DFT results

Q: What does r2SCAN give for Ca4Ti4O11 (P1)?
A: The density is 3.89 g/cm³, the energy above competing phases is 56 meV/atom, the cohesive energy is 6.37 eV/atom and the states at Fermi level is 0.22 per eV per atom.

Q: What does r2SCAN give for WNiYNaO6 (P2_1)?
A: The density is 6.64 g/cm³, the energy above competing phases is 9 meV/atom and the cohesive energy is 6.02 eV/atom.